Computed values

revPBE predicts that mercury on the indium site in Al2 Ga3 In1 N6 (P-4m2, #115) (1 in 4) (remark: doubtful) has a net magnetic moment of the simulation cell (spin only) of 0.000 μ_B and a maximum local spin moment of 0.000 μ_B.

DFT-r2SCAN predicts that gold on the thallium site (site 2 of 3) in Th3 Tl5 (Cmcm, #63) (1 in 20) has an a-axis lattice constant of 10.33 angstrom, a b of 8.356 angstrom, a lattice parameter c of 10.48 angstrom, a ⟨dNN⟩ (dopant site, 10-fold coordination) of 3.252 angstrom and a ΔV/V (per-atom volumes) of -0.815 %.